Simulation summary

An ultrathin sheet of NbF₄ (I4/mmm) (1L) was studied in r2SCAN+D3(BJ), where its cleaving energy equals 0.41 J/m². Al₂AuAgSTe₃ (P1) was studied in PET-OMAD-S+D3(BJ) (machine-learned potential) (remark: doubtful: the cell and its end members may not have kept one structure), where its enthalpy of mixing ΔH_mix from the P1 end members Ag₂Al₂STe₃ and Au₂Al₂STe₃ equals 9.741 meV/atom.